DFT results

| Compound | Symmetry | Method | Result |
|---|---|---|---|
| PbSO3 | P21/m | HSE06 | calculated least direct gap 4.44 eV; calculated band gap with spin-orbit coupling 3.88 eV; calculated least direct gap with spin-orbit coupling 3.88 eV |
| Bi<sub>3</sub>FO<sub>4</sub> | P2/c | HSE06 | calculated least direct gap 3.60 eV; calculated band gap with spin-orbit coupling 3.18 eV; calculated least direct gap with spin-orbit coupling 3.43 eV |
| H<sub>2</sub>PbS<sub>2</sub> | Pm | HSE06 | calculated least direct gap 2.15 eV; calculated band gap with spin-orbit coupling 1.40 eV; calculated least direct gap with spin-orbit coupling 1.55 eV |
| FeSeO<sub>4</sub>·H<sub>2</sub>O | C2/c | HSE06 | calculated least direct gap 3.01 eV |
| Cs<sub>2</sub>F<sub>12</sub>KSc<sub>3</sub> | R-3m | HSE06 | calculated least direct gap 8.86 eV; calculated band gap with spin-orbit coupling 8.83 eV |
| Na<sub>5</sub>S<sub>5</sub>U | C2/m | HSE06 | calculated least direct gap 2.67 eV |
| C2H2N4O12 | P21/c | HSE06 | calculated least direct gap 5.89 eV; calculated band gap with spin-orbit coupling 5.89 eV |
| Fr(NH3)2NH2 | C2221 | HSE06 | calculated least direct gap 3.38 eV; calculated band gap with spin-orbit coupling 3.38 eV; calculated least direct gap with spin-orbit coupling 3.38 eV |